First-principles data

When WHfTi2O8 [#3] is calculated with DFT (r2SCAN) (remark: doubtful: it includes the strain energy of another functional's geometry), the formation energy referenced to the C222 phases of WTi3O8 and WHf3O8 is -15.70 meV per atom.